Computed values

r2SCAN predicts that ZrWSi (Pnma) has an elastic constant C11 of 333 GPa, an elastic constant C12 of 172 GPa, an elastic constant C13 of 103 GPa, an elastic constant C22 of 266 GPa, an elastic constant C23 of 131 GPa and an elastic constant C33 of 391 GPa.